{"compound": "Ge3Si", "space_group": "Cm", "system": "neutral Ge vacancy (site 6 of 9), 36-atom cell", "method": "PBEsol", "theoretical occupied-unoccupied gap [eV]": 0.000}
{"compound": "Ga2PSb", "space_group": "R3m", "method": "LDA", "theoretical occupied-unoccupied gap [eV]": 0.000}
{"compound": "Al2S6Zn3", "space_group": "R3", "system": "As_{S} (site 3 of 4), substitution level 1/18", "method": "PBE0@PBE", "theoretical occupied-unoccupied gap [eV]": 2.361, "total magnetization of the cell [Bohr magnetons]": 1, "highest spin moment of any atom [Bohr magnetons]": 0.281}
{"compound": "tsumoite (bismuth monotelluride)", "method": "HSE06@PBE", "theoretical occupied-unoccupied gap [eV]": 0.078}
{"compound": "HfSSe", "space_group": "P3m1", "method": "PBEsol", "theoretical occupied-unoccupied gap [eV]": 0.148}
{"compound": "In2PAs", "space_group": "P3m1", "system": "Ge substituting for P, 11.1% Ge", "method": "PBE", "theoretical occupied-unoccupied gap [eV]": 0.000}
{"compound": "MoSe4W", "space_group": "P-3m1", "system": "Sb_{W}, substitution level 1/6", "method": "LDA", "theoretical occupied-unoccupied gap [eV]": 0.000}
{"compound": "2H-CuInO2", "space_group": "P63/mmc", "system": "neutral H interstitial, 32-atom cell", "method": "PBE+D3", "theoretical occupied-unoccupied gap [eV]": 0.000}